| crystal | system | functional | remark | result |
|---|---|---|---|---|
| a-InGaZnO₄ (cooling rate 270 K/ps) | In atom (bonded to 5 O; 2.92 Å from the defect) at an O vacancy (charge +2; the missing O was bonded to 2 In and 1 Ga; nearest metals In at 2.6 Å, In at 2.6 Å, Zn at 2.8 Å, In at 2.9 Å and Ga at 3.1 Å) | r²SCAN | such values missed their lab check, which had only other elements; a learned potential made the glass | ¹¹⁵In NQCC (C_Q) 459 MHz; ηQ 0.80 |
| ligand exchange in water (C₄H₁₃N₃ + [In(H₂O)₆]³⁺ ⇌ [In(C₄H₁₃N₃)(H₂O)₃]³⁺ + 3 H₂O) | ligand, in any protonation state: diethylenetriamine | DLPNO-CCSD(T)/CBS//B3LYP-D4 plus ωB97M-V/SMD solvation with no outer waters | the same calculation in ωB97M-V/SMD missed its lab check; the method's mean absolute error on like measurements is 9.5 log units | log K for binding at 25 °C 27.5 |